DFT results

| compound | space group | functional | remark | result |
|---|---|---|---|---|
| AgZn<sub>3</sub>GaS<sub>5</sub> | P1, No. 1 | r²SCAN | signs depend on the cell's orientation | Pockels coefficient (r11) 2.52 pm/V; Pockels coefficient (r21) -1.18 pm/V; Pockels coefficient (r31) -1.16 pm/V; Pockels coefficient (r53) -1.10 pm/V; Pockels coefficient (r62) -1.06 pm/V; Pockels coefficient (r22) 0.28 pm/V |
| c-Si | - | r²SCAN | - | vibrational free energy (50 K) 63 meV/atom; vibrational free energy (100 K) 61 meV/atom; vibrational free energy (200 K) 54 meV/atom; vibrational free energy (298 K) 38 meV/atom; vibrational free energy (600 K) -46 meV/atom; vibrational free energy (1000 K) -214 meV/atom |